1. Ga5AlP2As4 (No. 146): PBEsol+D3 hole mass (harmonic mean over directions) 0.184 m_e
2. CaGaGeH (No. 156): DFT (r2SCAN) hole mass (harmonic mean over directions) 0.268 m_e